DFT results

When triclinic Cs3Pd2RbSe3Te (space group P1) is calculated with HSE06 (remark: doubtful: it includes the strain energy of another functional's geometry), the enthalpy of mixing ΔH_mix from the C2 end members Cs3RbPd2Te4 and Cs3RbPd2Se4 is 8.518 meV/atom.